DFT results

1. β-Si3N4(0001) with 6.0 NH2 and 6.0 NH per nm², then modified (added HF: 1.3 per nm²), recoil ejection of H from the surface, kick along the outward normal to the H atom and not to its ligands, which has 1 H-F bond to the surface or its ligands and lies 1.54 Å below the highest atom, 1.50 nm² cell at 0 K: r²SCAN length of its H-F bond to the surface or its ligands (before the kick) 1.07 Å, pre-recoil Bader charge Q_B of the H that receives the kick 0.67 e, pre-recoil average Bader net charge of the fluorine atoms bonded to it -0.81 e